Simulation summary

r2SCAN predicts that Sr₂Pd₂GaAl (Ibam) has a 4d-projected electron count per Pd site in the occupied bands of 9.5, a band center ε_4d − E_F of occupied Pd states of -3.36 eV, a 4s-projected electron count per Ga site in the occupied bands of 1.4, a band center ε_4s − E_F of occupied Ga states of -6.16 eV, a 4p-projected electron count per Ga site in the occupied bands of 2.3 and a band center ε_4p − E_F of occupied Ga states of -2.79 eV.

r2SCAN gives Rb₄ZrO₄ (P1̄) a 4p-projected electron count per Rb site in the occupied bands of 6.0, a VBM-referenced center of mass of the occupied Rb 4p partial DOS of -9.85 eV, a 4d-projected electron count per Zr site in the occupied bands of 2.1, a VBM-referenced center of mass of the occupied Zr 4d partial DOS of -1.43 eV, a 2p-projected electron count per O site in the occupied bands of 5.1 and a VBM-referenced center of mass of the occupied O 2p partial DOS of -0.76 eV.